Calculations on CaScCu2Pb2 (P-3m1, no. 164) (+0.5% equibiaxial strain in (0001)) with SevenNet-0 (machine-learned potential) yield a strain energy of 0.439 meV atom⁻¹ and a mean in-plane stress (negative in compression) of 0.622 GPa. Calculations on NbP2 (C2/m) (+1.2% uniaxial strain along [010]) with PET-OMat-S (machine-learned potential) yield a strain energy of 1.381 meV atom⁻¹ and a σ (uniaxial, tension positive) of 2.236 GPa. With r2SCAN+SOC, we obtain for Si3Ge7 (R3m, no. 160) (-1% equibiaxial strain in (0001)) a strain energy of 2.762 meV atom⁻¹ and a mean in-plane stress (negative in compression) of -2.055 GPa. Calculations on cubic ZnSe (-1% equibiaxial strain in (110)) with r2SCAN meta-GGA yield a strain energy of 1.858 meV atom⁻¹ and a mean in-plane stress (negative in compression) of -1.240 GPa. With AM05, we obtain for Ag2SiS3 (Cc, no. 9) (uniaxial strain ε = -2% along [010]) a strain energy of 1.544 meV atom⁻¹ and a σ (uniaxial, tension positive) of -1.176 GPa. Calculations on LaH2I (P-3m1, no. 164) (+3.6% shear deformation between [11-20] and [0001]) with vdW-DF3-opt2 yield a strain energy of 0.738 meV atom⁻¹ and a τ of 0.312 GPa. Calculations on LaHfNbO6 (P-31c, no. 163) (+0.5% equibiaxial strain in (0001)) with r2SCAN+D3(BJ)-ATM yield a strain energy of 0.665 meV atom⁻¹ and a mean in-plane stress (negative in compression) of 1.495 GPa. With r2SCAN+rVV10, we obtain for SnMo2S5Se (Cm, no. 8) (-2% equibiaxial strain in (001)) (remark: doubtful) a strain energy of 5.588 meV atom⁻¹.